When TiMo3Al2C2 (P3m1, trigonal) is calculated with r²SCAN, the lowest Γ-point phonon frequency excluding acoustic modes (imaginary reported as negative) is 85.49 cm-1.
When Al2BP3 (P3m1) is calculated with MS2, the calculated electronic band gap is 1.4 eV.
We ran r²SCAN on W2CSi (P-6m2, hexagonal) and found that its elastic constant C13 is 204.4 GPa, its elastic constant C33 is 612.8 GPa, its elastic constant C44 is 237.4 GPa, its direction-averaged ωp is 4.216 eV, its Drude plasma frequency for light polarized in the basal plane is 3.534 eV and its ωp ∥ c is 5.323 eV.
We ran GGA-PBEsol on WNb3 (P4/mmm) (remark: without LO-TO splitting) and found that its highest phonon wavenumber at q = 0 (without LO–TO splitting) is 240 cm-1.
We ran PBE0@PBE on 2H-LiNbS2 (P6_3/mmc, hexagonal) (at 12 GPa) and found that its calculated electronic band gap is 1.7 eV.
We ran GGA-PBEsol on TlYTe2 (R-3m) and found that its elastic constant C33 is 60.64 GPa, its elastic constant C44 is 31.78 GPa, its Poisson's ratio (Hill) is 0.249, its longitudinal sound velocity vl (polycrystalline) is 3.071 km s⁻¹, its transverse sound velocity vt of the polycrystalline aggregate is 1.776 km s⁻¹ and its θD from elastic constants is 183.3 K.
When BaCO3 (R3m) (+3% uniaxial strain along [0001]) is calculated with GW (G0W0 from PBE), the calculated Eg^dir is 7.093 eV.
When gallium arsenide (GaAs) (-1.5% strain applied along the [001] axis) is calculated with PET-OMAD-S+D3(BJ) (machine-learned potential), the direction-averaged lattice contribution to the thermal conductivity at room temperature is 35.84 W m⁻¹ K⁻¹, the phonon thermal conductivity κph in the plane normal to c at room temperature is 35.96 W m⁻¹ K⁻¹, the κL along the c axis at room temperature is 35.59 W m⁻¹ K⁻¹ and the average lattice thermal conductivity of the isotopically pure crystal at room temperature is 36.56 W m⁻¹ K⁻¹. Experimentally, unstrained GaAs (F-43m) has a thermal conductivity of 0.46 W/(cm K), or 46 W/(m K) (high resistivity), a thermal conductivity of 0.48 W/(cm K) (rounded guide value) and a thermal conductivity of 0.46 W/(cm K) (300 K).
We ran GGA-PBEsol on gallium phosphide (GaP) and found that its Poisson's ratio (Hill) is 0.242, its Vickers hardness predicted by an empirical model is 7.956 GPa, its longitudinal sound velocity vl (polycrystalline) is 6.104 km s⁻¹, its transverse sound velocity vt of the polycrystalline aggregate is 3.561 km s⁻¹ and its θD from elastic constants is 432.4 K. In the lab, it shows a Poisson's ratio of 0.31 (single crystal), a Vickers hardness of 940 kgf/mm², or 9.22 GPa (sphalerite, 50 g load, square pyramid), a longitudinal speed of sound of 6.32 km/s (298 K), a transverse speed of sound of 3.75 km/s and a Debye temperature of 445 K (cubic, 300 K).
We ran LDA on MgNiAs (F-43m) and found that its average volume per atom is 15 Å³/atom.
When rock salt barium sulfide (Fm-3m, cubic) (+0.5% biaxial strain parallel to (001)) is calculated with PW91, the direction-averaged hole mass mh (harmonic mean) is 0.600 m_e.
When aluminum nitride (AlN) is calculated with GGA-PBEsol, the elastic constant C33 is 355.7 GPa, the elastic constant C44 is 111.9 GPa, the Poisson's ratio (Hill) is 0.253, the longitudinal sound velocity vl (polycrystalline) is 10.55 km s⁻¹, the transverse sound velocity vt of the polycrystalline aggregate is 6.067 km s⁻¹ and the θD from elastic constants is 917.3 K. As measured, it has a C33 of 389 GPa (wurtzite, 298 K), a C44 of 118 GPa (hexagonal, single crystal, 298 K), a Poisson's ratio of 0.24 (ceramic, 298 K, hot-pressed), a longitudinal speed of sound of 10.4 km/s, a transverse speed of sound of 6333 m/s (wurtzite) and a Debye temperature of 1150 K (wurtzite).